1. FeTi2S4 [C2/m]: PBEsol DOS near EF (about ±0.2 eV) 0.550 states/eV per atom
2. bcc Fe [Im-3m], (001) surface, 4.3 Å film: r2SCAN DOS near EF (about ±0.2 eV) 0.974 states/eV per atom, spin polarization ratio near the Fermi energy -62.90 %, largest local magnetic moment (spin contribution) 3.200 μB
3. YSc(11-20) [P-6m2], t_film = 10.3 Å: PBEsol DOS near EF (about ±0.2 eV) 2.009 states/eV per atom
4. Mn3Pt [P6_3/mmc]: PBEsol (remark: doubtful) DOS near EF (about ±0.2 eV) 0.560 states/eV per atom
5. MgSc2Al, (110) film, about 7 Å thick, with Ag for the outermost Mg: PBEsol DOS near EF (about ±0.2 eV) 0.874 states/eV per atom
6. TiNbSi4(110) [F222], t_film = 8.4 Å: r2SCAN+rVV10 DOS near EF (about ±0.2 eV) 0.410 states/eV per atom
7. MnAu4(110) [I4/m], t_film = 4.5 Å: PBEsol DOS near EF (about ±0.2 eV) 0.316 states/eV per atom, spin polarization ratio near the Fermi energy -29.23 %, largest local magnetic moment (spin contribution) 3.964 μB
8. NbTiO4 [I-4m2]: PBEsol DOS near EF (about ±0.2 eV) 0.583 states/eV per atom, spin polarization ratio near the Fermi energy 52.23 %, largest local magnetic moment (spin contribution) 0.290 μB
9. monoclinic CoGe(100) [C2/m], t_film = 11.6 Å: PBE (remark: doubtful: the average over energy may be far from the value at the Fermi level itself, and can even change the other way) DOS near EF (about ±0.2 eV) 0.743 states/eV per atom
10. Ta2WCN2(010) [Amm2], t_film = 13.8 Å: PBEsol DOS near EF (about ±0.2 eV) 0.450 states/eV per atom
11. B2 YAu(110), t_film = 12.7 Å: LDA DOS near EF (about ±0.2 eV) 0.733 states/eV per atom
12. Pd [Fm-3m], (111) surface, 11.2 Å film: PBE DOS near EF (about ±0.2 eV) 2.214 states/eV per atom
13. Co4HfZrSi4(010) [C2/m], t_film = 7.4 Å: WC DOS near EF (about ±0.2 eV) 1.033 states/eV per atom
14. AlB2-type VB2 [P6/mmm]: PBEsol DOS near EF (about ±0.2 eV) 0.412 states/eV per atom, average electron speed at the Fermi level 4.842 10⁵ m/s
15. FeBC [P63mc], (10-10) surface, 7.1 Å film: PBE (remark: doubtful: the cells may differ in a second way, such as a distortion that only some of them made, so their differences needn't come from the stated change) DOS near EF (about ±0.2 eV) 0.549 states/eV per atom, spin polarization ratio near the Fermi energy -43.30 %, largest local magnetic moment (spin contribution) 2.623 μB
16. NaAlGe(100) [P4/nmm], t_film = 6.3 Å: PBE DOS near EF (about ±0.2 eV) 0.307 states/eV per atom